r2SCAN predicts that a Ga atom (bonded to 5 O at 1.83 to 2.04 Å) in InGaZnO$_4$ (amorphous, low density, 5.53 g/cm³) (defect-free, quenched sample 7) (remark: such values missed their lab check; a learned potential made the glass) has a ⁷¹Ga C_Q of 13.7 MHz and a quadrupolar asymmetry of 0.68.